First-principles data

r2SCAN gives Sr2Ni2Zn (space group C2/c) a computed band gap of 0.0 eV.